DFT results

Task: estimate the r2SCAN+U result for CsFe(SeO<sub>4</sub>)<sub>2</sub> [P-3m1, trigonal] (remark: has imaginary modes; without LO-TO splitting).
Answer: highest Γ-point phonon frequency 979 cm^-1

Q: What does r2SCAN+U give for PtCrSbO<sub>6</sub> [P4<sub>2</sub>nm, tetragonal]?
A: The nearest-neighbour bond length d(Cr–O) is 1.97 Å, the nearest-neighbour bond length d(Sb–O) is 1.98 Å and the nearest-neighbour bond length d(Pt–O) is 2.00 Å.

Task: estimate the r2SCAN + spin-orbit coupling result for free holes in orthorhombic BaF<sub>2</sub> [Pnma, orthorhombic] (remark: The holes are so heavy that they may hop rather than move in bands, which the calculation assumes).
Answer: maximum PF/τ at 300 K 13 ×10¹⁰ W/(m K² s), maximum PF/τ at 600 K 16 ×10¹⁰ W/(m K² s) and maximum PF/τ at 900 K 16 ×10¹⁰ W/(m K² s)

Q: What does r2SCAN+rVV10 give for Hg<sub>2</sub>BeTe<sub>3</sub> [Cmc2<sub>1</sub>, orthorhombic]?
A: The mean onsite force constant of the mercury atoms is 64 N/m, the mean onsite force constant of the beryllium atoms is 94 N/m and the mean onsite force constant of the tellurium atoms is 116 N/m.

Task: estimate the r2SCAN result for K<sub>2</sub>C<sub>2</sub>O<sub>4</sub>·H<sub>2</sub>O [C2/c, monoclinic].
Answer: √⟨u²⟩ per Cartesian component for K at 298 K 0.152 Å, √⟨u²⟩ per Cartesian component for H at 298 K 0.196 Å, √⟨u²⟩ per Cartesian component for C at 298 K 0.134 Å and √⟨u²⟩ per Cartesian component for O at 298 K 0.168 Å

Task: estimate the r2SCAN + spin-orbit coupling result for electrons in Ca2GeS3 [Immm].
Answer: thermopower at 600 K for a doping level of 1e+18 cm⁻³ -600 μV K⁻¹, thermopower at 600 K for a doping level of 1e+19 cm⁻³ -402 μV K⁻¹, thermopower at 600 K for a doping level of 1e+20 cm⁻³ -209 μV K⁻¹ and thermopower at 600 K for a doping level of 1e+21 cm⁻³ -70 μV K⁻¹

Q: What does r2SCAN+rVV10 and HSE06 give for Cs2PuCl6 [P-3m1]?
A: The band center of the strongest IR absorption is 261 cm^-1, the band strength A of the most intense IR absorption is 562 km/mol, the infrared intensity sum is 1048 km/mol and the maximum polar LO phonon wavenumber is 294 cm^-1.

Q: What does HSE06 + spin-orbit coupling give for n-type carriers in Tl<sub>2</sub>TeBr<sub>6</sub> [P4/mnc, tetragonal]?
A: The thermopower at 600 K for a doping level of 1e+18 cm⁻³ is -600 μV K⁻¹, the thermopower at 600 K for a doping level of 1e+19 cm⁻³ is -404 μV K⁻¹, the thermopower at 600 K for a doping level of 1e+20 cm⁻³ is -219 μV K⁻¹ and the thermopower at 600 K for a doping level of 1e+21 cm⁻³ is -78 μV K⁻¹.

Q: What does r2SCAN give for ordered CaZr<sub>0.5</sub>Ti<sub>0.5</sub>GeO<sub>5</sub> [P-1, triclinic] (at T = 600 K)?
A: The upper cut-off frequency enclosing 50% of the integrated spectral thermal conductivity κ(ω) is 83 cm^-1 and the upper cut-off frequency enclosing 90% of the integrated spectral thermal conductivity κ(ω) is 521 cm^-1.

Task: estimate the r2SCAN+rVV10 result for KZnAs [P63/mmc] (at 300 K).
Answer: lattice thermal conductivity 4.4 W/(m·K), isotopically pure κ<sub>ph</sub> 4.5 W/(m·K), lattice contribution to the thermal conductivity with 100 nm grains 3.1 W/(m·K), phonon thermal diffusivity D<sub>ph</sub> 2.8 mm²/s, isochoric volumetric heat capacity 1.54 MJ/(m³ K) and heat-capacity-weighted anharmonic linewidth-to-frequency ratio in percent 2.1

Task: estimate the r2SCAN result for Sr<sub>4</sub>GeN<sub>4</sub> [C2/c, monoclinic] (remark: without LO-TO splitting).
Answer: highest Γ-point phonon frequency 645 cm^-1

Task: estimate the r2SCAN+U result for BaCo<sub>2</sub>(PO<sub>4</sub>)<sub>2</sub> [P2<sub>1</sub>/c, monoclinic] (remark: without LO-TO splitting).
Answer: highest Γ-point phonon frequency 1111 cm^-1

Q: What does r2SCAN give for W2TeSe3 [P3m1]?
A: The powder SHG coefficient is 16.2 pm/V, the maximum SHG coefficient d for parallel pump and harmonic polarizations is 25.2 pm/V and the Miller δ is 0.010 pm/V.

Q: What does r2SCAN and r2SCAN+rVV10 give for MgGaAlSe<sub>4</sub> [I-4, tetragonal]?
A: The maximum Pockels coefficient r<sub>max</sub> is 2.92 pm/V, the largest EO figure of merit n³r is 37.4 pm/V and the maximum n³r/ε with ε along the applied field is 4.64 pm/V.

Task: estimate the r2SCAN+rVV10 result for SrCaMgAsP [Cmc2<sub>1</sub>, orthorhombic].
Answer: centroid of the Sr-projected phonon DOS 108 cm^-1, centroid of the Ca-projected phonon DOS 181 cm^-1, centroid of the Mg-projected phonon DOS 251 cm^-1, centroid of the As-projected phonon DOS 142 cm^-1 and centroid of the P-projected phonon DOS 228 cm^-1

Q: What does r2SCAN+rVV10 give for K<sub>3</sub>BS<sub>3</sub> [P2<sub>1</sub>/c, monoclinic]?
A: The mean onsite force constant of the potassium atoms is 34 N/m, the mean onsite force constant of the boron atoms is 280 N/m and the mean onsite force constant of the sulfur atoms is 137 N/m.